First-principles data

Within RPBE, AlB₂ (0001) (space group P6/mmm) is found to have a chlorine adsorption energy calculated with the RPBE functional of -1.43 eV, a ΔE_OH* (RPBE) of -1.29 eV and an E_ads(Cl) − E_ads(OH) (RPBE) of -0.14 eV. Within RPBE, L21 Ni₂TaAl (110) is found to have a chlorine adsorption energy calculated with the RPBE functional of -1.97 eV, a ΔE_OH* (RPBE) of -1.58 eV and an E_ads(Cl) − E_ads(OH) (RPBE) of -0.40 eV. L21 Ni₂NbSn (110) was studied in RPBE, where its chlorine adsorption energy calculated with the RPBE functional equals -1.56 eV, its ΔE_OH* (RPBE) equals -0.99 eV and its E_ads(Cl) − E_ads(OH) (RPBE) equals -0.57 eV.